[r²SCAN+rVV10] pristine copper (111) substrate, C atom (in C6H14N; bonded to 3 H and C; one of 4 alike) of the adsorbed product of the step SiH3(NiPr2) → SiH3* + NiPr2*, surface coverage 1.14 nm⁻² (remark: the product may have lower forms): shortest C-H bond distance = 1.09 angstrom, longest C-H bond distance = 1.10 angstrom, d(C–C) = 1.53 angstrom, vertical distance above the highest heavy atom of the adsorbate-free surface = 3.1 angstrom
[DFT (r2SCAN)] single interstitial Ca atom in a-Zn₂SiO₄, Fermi level in the centre of the gap (remark: not checked against measurements; a learned potential made the glass): stable charge state q = 2 e
[r²SCAN with half a core hole] amorphous gallium zinc oxide with an atomic Ga:Zn ratio of 1:2, O atom (neighbours Ga at 1.81 Å (which has 3 O), Ga at 1.85 Å (4 O), Zn at 1.92 Å (3 O); 2.54 Å from the defect) at an O vacancy (charge 0; the missing O was bonded to 3 Ga and 1 Zn; nearest metals Ga at 1.6 Å, Ga at 1.7 Å, Ga at 2.1 Å, Zn at 2.4 Å and Ga at 3.1 Å), 1 eV smearing, energy calibration from the experimental ZnO peak position (remark: such values missed their lab check; a learned potential made the glass): O K-edge XANES onset energy at σ = 0.25 Mb = 532.19 eV, E_centroid (O K-edge XAS, 528–548 eV) = 539.41 eV, O K-edge XANES peak energy (peak 1 of 3) = 537.1 eV, position of the 2nd of 3 oxygen K-edge absorption peaks = 542.4 eV, O K-edge XANES peak position (peak 3 of 3) = 545.8 eV
[HSE06 ΔSCF on r²SCAN+rVV10 geometries] hydroxyl-terminated alpha-Al₂O₃(0001) with 5.1 terminal and 5.1 bridging OH groups per square nanometer, C atom (in C6H8N, which has no bond to the surface; bonded to 2 C and N) of reacted aniline (turned into C6H8N (with H from the slab, with no bond to the surface)), surface coverage 0.73 nm⁻² (remark: not checked against measurements; other products may be lower): C 1s CLS (ref. C bonded to N and 2 C in gaseous aniline) = 0.97 eV